Computed values

r2SCAN molecular dynamics gives the recoil ejection of H from the surface of Si0.5Ge0.5(100)-(2×1) with one H on each dimer atom, then O added at 19.6 per nm² (H atom 0.63 Å below the topmost atom, with 1 H-O bond to the surface, recoil along the outward surface normal, 1.22 nm² cell, 0 K) (remark: not checked against measurements; from the kinematics of one elastic head-on hit from behind, so not a sputtering threshold) a minimum He ion energy to give the threshold recoil of 8.59 eV, a minimum Ne ion energy to give the threshold recoil of 30.5 eV, a minimum Ar ion energy to give the threshold recoil of 57.5 eV, a minimum Kr ion energy to give the threshold recoil of 118 eV, a minimum Xe ion energy to give the threshold recoil of 183 eV and a minimum electron energy to give the threshold recoil of 2.53 keV.